Calculated properties

Crystal	Case	Functional	Remark	Result
decomposition of adsorbed CHCHCCHCHC to adsorbed CHCHCCHCH and adsorbed atomic carbon on the Rh(100) surface	-	RPBE//rev-vdW-DF2	-	activation barrier from the adsorbed reactant 0.84 eV
gallium-doped ZrO₂ in the polar Pca2_1 phase, Ga on 6.25% of cation sites with compensating V_O on 1.56% of O sites	+2% biaxial strain relative to the polar phase's (111) plane, lowest-energy orientation for this phase, one Zr₃₀Ga₂O₆₃ SQS cell	r2SCAN+rVV10	not checked against measurements	energy relative to the polar Pca21 film 0.0 meV per formula unit
monoclinic hafnium oxide	defect pair of a tantalum substitutional on hafnium and a strontium substitutional on hafnium, charge -2, spin 1/2, about C1 symmetry, nucleus: Ta with 7 O at 1.94 to 2.29 Å, part of the defect and with the most spin	PBEsol on HSE06 geometries	-	net spin on the atom (in its Voronoi cell) 0.534 electrons
otherwise adsorbate-free Si(001)-(2×1) capped by one monolayer of Ge	reaction PHC(CH3)3* → PH* + H* + CH2C(CH3)2(g) (β-hydride elimination; the group's β H atom goes to a surface Ge atom that is two bonds from its site) at the two atoms of one dimer (Ge-PHC(CH3)3 and Ge-H), 2.36 nm² surface cell	RPBE//r2SCAN+rVV10	not checked against measurements	reaction energy (to the separated products) 0.75 eV; reaction energy (to the adsorbed products, before desorption) 0.99 eV; desorption energy of the gaseous product -0.24 eV